Computed values

| crystal | space group | case | theory | remark | result |
|---|---|---|---|---|---|
| bare NiSi(010), in the setting Pnma, whose b is the shortest axis | - | surface Ni atom (bonded to 4 Si, and to Cl of the adsorbate; 0.2 Å above the adsorbate-free surface's top heavy atom) beside reacted SiMeCl3 (split into CH3Cl2Si (on Ni and Si) and Cl (on Si)), coverage 0.89 per nm² | r2SCAN on r2SCAN+rVV10 geometries | the thin slab distorts; the surface is metastable, as it has a lower form; other products may be lower | ground-state q_Bader(Ni) -0.38 e; Ni Bader charge (core-hole state, incl. hole charge) 0.00 e |
| nickel monoaluminide | Pm-3m | Ni on Al's site at the antiphase boundary on (110), 1/2[1-11] translation, with the structure then moved off ideal parallel to the fault plane | DFT-r2SCAN | - | Bader charge on Ni at the site closest to the fault plane -0.50 e; nearest-neighbour distance of Ni at the site closest to the fault plane 2.504 angstrom; QTAIM charge of Ni at a site remote from the fault -0.22 e; distance between Ni and its closest neighboring atom, far from the fault 2.5 angstrom; V_rel (far from the fault) -3.0 Å3 |